Relaxed structures from a DFT study of a Si vacancy near the interface of HfO2/SiO2 on Si(001)

They can include metastable forms and reference structures, such as a clean host or a free molecule. Learned potentials proposed many of the starting structures, and made any amorphous part.

A periodic cell (H8Hf66O260Si243), relaxed in HSE06:
577
Lattice="10.8885 10.8885 0 -10.8885 10.8885 0 1.0762 -0.3654 37.9438" pbc="T T T"
O -7.925 8.271 0.001
O -2.549 8.106 0.231
O -8.029 13.613 0.174
O 2.869 13.583 0.17
O -2.587 18.994 0.223
Si -1.404 9.255 0.286
Si -6.849 14.732 0.307
Si 4.028 14.725 0.302
Si -1.44 20.142 0.283
Si 1.604 1.724 0.44
Si 2.019 7.045 0.388
Si -6.799 9.373 0.444
Si 1.599 12.598 0.435
Si 1.97 17.93 0.4
Si -3.645 6.95 0.527
Si 4.112 9.379 0.458
Si -3.699 17.852 0.516
Si -1.698 3.564 0.648
Si -3.386 12.683 0.6
Si 7.509 12.678 0.598
Si -1.719 14.464 0.645
Si 0.266 8.135 1.579
Si -8.06 10.936 1.646
Si 0.197 19.018 1.595
Si 3.036 5.455 1.74
Si -5.25 8.162 1.738
Si -2.403 10.894 1.718
Si 2.833 10.926 1.655
Si 8.472 10.89 1.74
Si -5.22 13.667 1.694
Si 5.678 13.671 1.677
Si 3.014 16.34 1.72
Si 5.629 8.179 1.783
Si -2.602 16.269 1.834
Si 0.115 2.756 1.884
Si -2.517 5.383 1.858
Si 0.101 13.643 1.858
Si -9.374 9.52 3.007
Si -3.84 9.533 3.034
Si 1.542 9.51 3.043
Si -6.61 12.25 3.004
Si 4.263 12.276 2.996
Si 1.584 4.146 3.1
Si -6.55 6.785 3.124
Si -1.013 6.772 3.077
Si 7.012 9.57 3.083
Si 1.535 15.061 3.066
Si -1.185 17.693 3.073
Si -1.104 1.281 3.202
Si -3.949 4.109 3.169
Si 4.338 6.791 3.167
Si -1.106 12.173 3.192
Si -3.982 15.003 3.201
Si -2.519 2.717 4.442
Si -2.454 8.146 4.375
Si -7.989 8.17 4.38
Si -5.251 10.864 4.369
Si 5.627 10.936 4.406
Si -7.964 13.598 4.409
Si -2.549 13.58 4.437
Si 2.915 13.658 4.367
Si 0.176 16.375 4.449
Si -5.24 5.466 4.535
Si 2.933 8.177 4.455
Si 8.275 8.154 4.493
Si -10.657 10.804 4.503
Si 0.259 10.838 4.499
Si 0.35 5.486 4.564
Si 5.61 5.456 4.6
Si -6.605 9.509 5.75
Si -3.873 12.168 5.75
Si -1.119 4.087 5.783
Si -3.814 6.824 5.798
Si -1.102 9.453 5.795
Si 9.696 9.486 5.814
Si 4.254 9.601 5.796
Si -9.293 12.216 5.787
Si 1.565 12.323 5.761
Si 6.984 12.278 5.779
Si -1.216 15.003 5.776
Si 4.245 14.983 5.797
Si 1.544 17.727 5.775
Si -6.615 14.904 5.853
Si 1.794 6.783 5.991
Si 6.833 6.874 6.007
Si 0.229 2.7 7.124
Si -5.222 8.168 7.126
Si -2.493 10.831 7.102
Si -7.947 10.858 7.15
Si 8.336 10.897 7.109
Si 2.916 11.002 7.125
Si -5.224 13.503 7.101
Si 0.17 13.65 7.122
Si 5.639 13.645 7.133
Si 2.894 16.364 7.126
Si -2.468 5.449 7.158
Si 0.283 8.136 7.175
Si -2.582 16.339 7.178
Si 0.171 19.025 7.163
Si 5.335 8.28 7.432
Si 3.237 5.375 7.468
Si -1.179 12.239 8.447
Si -1.179 1.355 8.472
Si 1.603 4.047 8.501
Si -3.875 4.098 8.486
Si -6.599 6.8 8.478
Si -1.1 6.796 8.523
Si -3.849 9.513 8.486
Si 1.615 9.575 8.458
Si 6.971 9.592 8.509
Si -6.579 12.207 8.509
Si 4.308 12.309 8.514
Si -3.948 14.909 8.459
Si 1.534 15.019 8.477
Si -1.199 17.686 8.527
Si 1.548 20.385 8.486
Si 5.302 5.343 9.524
Si 3.269 8.258 9.514
Si -2.509 2.741 9.84
Si 2.913 2.666 9.848
Si 0.284 5.439 9.849
Si -5.236 5.451 9.849
Si -7.953 8.158 9.844
Si 8.272 8.153 9.842
Si 11.01 10.816 9.808
Si 0.185 10.878 9.805
Si -2.57 13.564 9.83
Si 2.939 13.705 9.822
Si -2.496 8.156 9.855
Si -5.195 10.864 9.852
Si 5.72 11.006 9.88
Si 0.172 16.332 9.87
Si 6.74 6.756 10.98
Si 1.8 6.854 10.982
Si 1.547 12.296 11.046
Si 1.517 1.29 11.075
Si 4.376 9.579 11.128
Si 4.284 4.031 11.201
Si -1.154 4.105 11.173
Si -3.883 6.81 11.199
Si -6.541 9.499 11.183
Si -1.149 9.523 11.221
Si 9.643 9.498 11.232
Si -1.252 14.963 11.153
Si 1.561 17.697 11.202
Si -3.861 12.2 11.261
Si 7.057 12.307 11.287
Si 4.31 15.01 11.258
Si 2.953 10.984 12.347
Si 0.173 2.631 12.411
Si 0.337 8.15 12.425
Si -7.942 10.916 12.395
Si 0.144 13.556 12.405
Si -2.714 16.337 12.411
Si -2.522 5.463 12.543
Si 2.985 5.507 12.511
Si 5.643 8.16 12.543
Si 0.176 19.043 12.545
Si -5.2 8.163 12.612
Si -5.223 13.577 12.604
Si 5.677 13.642 12.643
Si 2.953 16.409 12.595
Si -2.54 10.817 12.665
Si 8.319 10.847 12.668
Si 1.543 4.049 13.639
Si -9.25 9.561 13.739
Si 1.671 9.602 13.682
Si 1.507 14.936 13.683
Si -1.085 6.829 13.835
Si -1.281 17.671 13.789
Si -6.626 12.179 13.887
Si -1.114 12.204 13.891
Si 4.274 12.201 13.88
Si 9.777 12.196 13.905
Si -3.86 4.13 13.995
Si -6.629 6.915 14.035
Si 4.235 6.912 13.989
Si -3.923 14.999 13.96
Si 6.984 9.447 14.074
Si -3.877 9.469 14.121
Si 2.623 2.524 15.018
Si 0.063 5.177 15.009
Si 2.609 13.402 15.027
Si -0.044 16.076 14.964
Si 0.558 0.181 15.137
Si 0.555 11.063 15.113
Si -2.203 13.848 15.13
Si -2.157 2.969 15.155
Si -7.613 8.764 15.204
Si 3.271 8.771 15.162
Si -5.791 10.392 15.198
Si 5.09 10.385 15.162
Si -4.999 5.775 15.282
Si 5.823 5.756 15.271
Si 8.212 7.82 15.405
Si -2.594 7.851 15.405
O 1.551 1.408 15.539
O -1.038 4.09 15.61
O 1.565 12.265 15.556
O -1.097 14.97 15.608
O 7.033 6.748 15.731
O -3.758 6.75 15.695
H 0.682 16.797 16.034
H 0.843 5.791 16.105
O 3.033 3.324 16.37
O 3.045 14.208 16.368
O 0.319 10.243 16.514
O -2.759 13.09 16.466
O 8.178 13.098 16.491
O 2.5 8.666 16.638
H -5.515 10.831 16.595
H 5.399 10.795 16.561
O 0.335 21.16 16.554
O 5.105 5.386 16.686
O 5.167 16.323 16.701
O 2.507 19.551 16.681
O -1.938 8.093 16.901
O -1.974 18.965 16.88
Si 1.301 9.378 17.492
Si 1.294 20.258 17.52
Si 2.576 3.378 17.92
Si 2.58 14.296 17.914
O -4.423 14.436 17.89
O 6.464 14.431 17.881
O -0.824 5.936 17.973
Si -3.036 13.609 17.972
Si 7.86 13.621 17.986
O 1.063 14.907 18.027
O -0.868 16.815 17.972
O 1.062 3.986 18.058
Si 5.301 4.645 18.098
Si 5.321 15.549 18.099
Si -1.109 18.405 18.149
Si -1.075 7.524 18.164
O 0.359 8.271 18.197
O 0.33 19.141 18.177
O -1.667 14.367 18.436
O -1.675 3.508 18.465
O -8.239 12.783 18.531
O 3.816 4.198 18.599
Si -0.386 4.511 18.626
O 1.98 10.294 18.641
O 2.652 12.828 18.557
O 3.821 15.128 18.577
Si -0.397 15.393 18.608
O -8.929 10.256 18.698
O -3.417 12.393 18.941
O 7.472 12.406 18.953
O -4.942 5.567 19.285
O 5.921 5.571 19.275
Si -8.832 11.657 19.508
Si 2.057 11.671 19.494
O -1.852 7.77 19.598
O -1.874 18.666 19.587
O 0.555 1.276 19.884
O 0.548 12.153 19.87
O -4.235 10.093 19.965
O 6.654 10.1 19.966
O -0.18 4.741 20.2
Si -3.366 11.451 20.239
Si 7.526 11.455 20.243
O -0.187 15.61 20.183
O -1.775 11.155 20.448
O 9.117 11.158 20.446
Si -4.514 5.197 20.803
O 2.92 11.501 20.843
Si -4.52 16.088 20.789
O -7.962 11.507 20.854
Si -0.506 11.929 21.045
Si -0.506 1.043 21.051
O -3.074 4.545 21.091
O -3.078 15.435 21.069
Si -1.69 8 21.2
Si -1.695 18.89 21.189
Hf -4.898 8.813 21.289
Hf 5.99 8.816 21.287
O -5.622 15.068 21.434
O 5.268 15.064 21.435
O -4.526 6.671 21.497
O 6.364 6.674 21.486
O -0.534 8.958 21.608
O -3.832 12.119 21.624
O 7.062 12.119 21.631
O -0.531 19.84 21.596
O 3.242 5.784 21.67
O 3.246 16.671 21.669
Hf -1.177 4.48 21.817
Hf -1.182 15.368 21.804
O -0.859 2.428 21.892
O -6.741 8.251 21.881
O 4.147 8.252 21.876
O -0.86 13.315 21.884
O -1.579 6.588 22.048
O -3.039 8.568 22.014
O 7.849 8.571 22.012
O -1.584 17.474 22.033
O 2.843 3.174 22.176
Si 3.879 4.394 22.197
O 1.554 7.727 22.152
O 2.842 14.062 22.168
Si 3.879 15.28 22.196
O 1.554 18.612 22.151
O 0.143 0.291 22.333
O 0.151 11.184 22.327
Si 3.014 7.213 22.372
Si 3.014 18.099 22.373
O -5.472 10.273 22.574
O 5.414 10.276 22.573
Hf -7.762 11.948 22.769
Hf 3.126 11.948 22.758
O 0.382 4.823 23.148
Hf 0.694 9.255 23.126
O 0.379 15.709 23.138
Hf 0.691 20.141 23.121
Hf -3.315 6.651 23.315
O -8.3 9.983 23.276
O 2.591 9.986 23.274
Hf -3.316 17.54 23.306
Hf -4.315 11.757 23.517
Hf 6.572 11.758 23.52
O -6.007 12.84 23.571
O 4.878 12.839 23.568
O 1.577 1.84 23.716
O 1.58 12.729 23.714
O -4.423 5.03 23.828
O 3.834 15.51 23.849
O -4.423 15.92 23.825
Hf -0.458 1.563 23.948
O 3.835 4.626 23.851
O -2.039 4.886 23.94
Hf -0.457 12.454 23.941
O -2.041 15.774 23.93
O 3.346 7.237 24.044
O -5.011 7.627 24.043
O 5.878 7.628 24.036
O -2.488 12.893 23.995
O 8.4 12.893 24.002
O 3.345 18.121 24.045
Hf -6.449 9.215 24.124
Hf 4.44 9.217 24.125
Hf 1.838 3.85 24.177
Hf 1.835 14.739 24.172
Hf -0.47 6.052 24.728
O 0.568 7.85 24.66
O -0.252 10.637 24.732
O 10.637 10.634 24.736
Hf -0.472 16.939 24.721
O 0.566 18.737 24.657
O -2.169 7.455 24.777
O -2.17 18.342 24.77
O -4.674 10.176 24.892
O 6.216 10.176 24.892
Hf 5.039 5.941 24.991
Hf -3.394 14.517 25.013
Hf 7.493 14.517 25.017
Hf 5.038 16.827 24.993
O -7.183 11.236 25.071
O 3.707 11.235 25.073
O 0.111 3.081 25.261
O 0.11 13.97 25.256
O 1.368 16.392 25.448
O 1.37 5.504 25.454
O -4.319 12.587 25.521
O 6.566 12.588 25.521
Hf -6.356 13.093 25.707
Hf 4.527 13.094 25.704
O 2.709 3.024 25.891
O 2.705 13.915 25.889
O -5.309 14.916 25.931
O 5.577 14.915 25.933
Hf 2.152 7.335 26.011
O -7.185 8.791 26.024
O 3.705 8.792 26.025
Hf 2.149 18.222 26.01
O -4.198 6.289 26.334
O 6.691 6.29 26.332
O 3.749 6.045 26.509
O -2.279 9.783 26.518
O 8.608 9.783 26.517
O 3.746 16.932 26.51
O -1.108 6.014 26.605
O -1.108 16.903 26.599
Hf -2.59 7.596 26.781
Hf 8.298 7.596 26.775
Hf -0.361 10.449 26.789
Hf 10.527 10.446 26.791
Hf -4.062 10.661 26.752
Hf 6.826 10.662 26.752
O 1.457 0.79 26.864
O -2.91 3.771 26.914
O 1.278 9.139 26.875
Hf -7.87 10.485 26.915
Hf 3.019 10.487 26.916
O 1.457 11.68 26.863
O -2.909 14.659 26.91
O 1.278 20.026 26.875
O -0.96 12.364 27.049
O -0.96 1.473 27.052
Hf 0.933 2.727 27.163
Hf 0.933 13.617 27.16
O -6.199 11.804 27.349
O 4.687 11.81 27.35
O -4.382 8.845 27.57
O 6.504 8.846 27.566
Hf -4.383 4.936 27.901
Hf -4.382 15.823 27.898
O -0.917 7.946 28.023
O -0.916 18.836 28.018
O 1.937 6.917 28.067
O 1.932 17.801 28.066
O -0.507 3.931 28.205
O -3.632 12.046 28.181
O 7.255 12.047 28.181
O -0.507 14.821 28.203
O 2.238 3.801 28.322
O 2.238 14.688 28.323
Hf -2.02 13.404 28.384
Hf 8.868 13.403 28.386
Hf 3.374 5.486 28.495
O -2.867 6.19 28.549
O -5.982 14.584 28.473
O 4.905 14.59 28.477
Hf 3.374 16.373 28.497
O -2.865 17.078 28.545
Hf -0.935 5.875 28.749
Hf -0.933 16.766 28.744
O -5.677 6.418 28.85
O 5.214 6.416 28.848
O -8.115 9.727 28.879
O 2.771 9.731 28.88
O -0.269 10.343 28.87
O 10.621 10.341 28.872
Hf 0.828 8.526 28.979
Hf 0.829 19.414 28.979
Hf -5.297 12.783 29.207
Hf 5.59 12.786 29.207
O 0.921 1.883 29.368
Hf -5.119 8.353 29.401
Hf 5.767 8.354 29.396
O 0.916 12.774 29.368
O -3.594 14.37 29.415
O 7.295 14.371 29.418
O -5.488 10.502 29.658
O 5.4 10.505 29.654
O -7.162 12.41 29.905
O 3.726 12.415 29.905
O 0.174 6.95 30.115
O 0.17 17.841 30.114
Hf 2.356 2.988 30.207
Hf 2.351 13.876 30.209
O -1.629 12.768 30.27
O 9.264 12.77 30.271
O 2.894 5.122 30.379
O -3.515 8.23 30.394
O 7.374 8.233 30.386
O 2.888 16.011 30.381
Hf -7.284 10.38 30.532
Hf 3.605 10.384 30.53
Hf 0 11.387 30.586
Hf 10.89 11.388 30.587
O -1.345 4.654 30.772
O -1.346 15.539 30.775
O -6.469 8.5 30.91
O 4.418 8.503 30.906
O 0.899 9.37 30.887
O 0.906 20.259 30.887
O -5.033 13.389 31.253
O 5.854 13.394 31.253
Hf -2.962 14.14 31.405
Hf 7.927 14.141 31.409
O 1.941 0.857 31.616
O 1.94 11.747 31.61
O 1.071 3.699 31.671
O 1.068 14.587 31.678
Si -0.299 4.503 31.982
Si -3.17 8.421 31.958
Si 7.716 8.42 31.951
Si -0.302 15.393 31.988
O 3.518 3.403 32.064
O -3.804 4.929 32.124
Hf 0.277 7.875 32.149
O 3.516 14.293 32.067
O -3.813 15.817 32.105
Hf 0.275 18.766 32.149
O -1.71 7.858 32.205
O -1.713 18.745 32.198
O 2.406 7.226 32.266
O -3.414 9.964 32.343
O 7.471 9.962 32.34
O -1.004 11 32.287
O 9.882 10.996 32.283
O 2.406 18.114 32.271
Hf 2.525 5.2 32.466
Si -6.059 13.495 32.522
Si 4.828 13.495 32.521
Hf 2.52 16.088 32.469
O 0.361 5.823 32.621
O -3.064 12.61 32.645
O 7.822 12.607 32.642
O 0.36 16.715 32.62
O -7.677 9.85 32.709
O 3.207 9.851 32.707
O -4.366 7.6 32.783
O 6.516 7.598 32.77
Si 8.417 11.148 32.939
Si -2.469 11.151 32.943
O -6.643 12.018 32.888
O 4.242 12.018 32.883
O 4.738 5.966 32.955
Hf -6.825 7.965 32.976
Hf 4.063 7.968 32.969
Si -8.149 11.371 33.005
Si 2.735 11.372 33
O 4.745 16.856 32.972
O -1.093 3.592 33.098
Si -4.495 5.953 33.128
Si 6.385 5.95 33.111
O -1.096 14.491 33.11
O 0.297 8.71 33.949
O -5.464 14.199 33.866
O 5.425 14.193 33.867
O 0.282 19.608 33.946
O 1.926 0.783 34.33
O 1.915 11.679 34.32
O 2.455 5.218 34.427
O 2.446 16.112 34.43
O -3.693 5.853 34.547
O -3.703 16.736 34.528
O -2.613 10.971 34.567
O 8.274 10.97 34.563
Si -0.887 3.436 34.756
O 3.429 7.632 34.827
Si -0.894 14.332 34.767
O 3.419 18.524 34.832
O 0.631 2.878 35.115
O 0.626 13.773 35.125
O -1.239 4.909 35.302
O -1.618 7.457 35.283
O -2.087 13.399 35.285
O 8.804 13.4 35.279
O -1.261 15.801 35.321
O -1.636 18.349 35.27
O 3.49 2.523 35.359
Si -0.123 8.132 35.385
O 3.487 13.408 35.356
Si -5.776 13.676 35.394
Si 5.111 13.672 35.394
Si -0.143 19.027 35.38
Si 1.962 1.943 35.472
Si -2.388 6.052 35.508
Si 2.461 6.466 35.451
O -4.682 12.459 35.525
O 6.211 12.461 35.534
Si 1.957 12.832 35.47
Si -2.412 16.948 35.502
Si 2.444 17.361 35.451
Si -3.071 12.14 35.581
Si 7.823 12.139 35.58
O 0.954 6.984 35.74
O 0.935 17.88 35.731
O -0.063 9.203 36.635
O -5.45 14.67 36.647
O 5.426 14.672 36.644
O -0.093 20.095 36.634
O 1.877 1.248 36.933
O 2.883 5.904 36.918
O 1.878 12.124 36.925
O 2.852 16.8 36.922
O -2.982 5.961 37.017
O -3.04 16.884 36.998
O -2.752 11.694 37.09
O 8.159 11.687 37.084
H -5.098 9.568 37.161
H 5.847 9.593 37.201
H -0.152 3.625 37.259
H -0.181 14.538 37.258
O 4.107 7.888 37.913
